Calculated properties

When TlCdMoF7 in #63 is calculated with r²SCAN+U, the absolute value of the spin moment μ_S at the Mo site (SOC included) is 1.15 μ_B and the total spin magnetic moment with spin-orbit coupling is 2.00 μB per formula unit.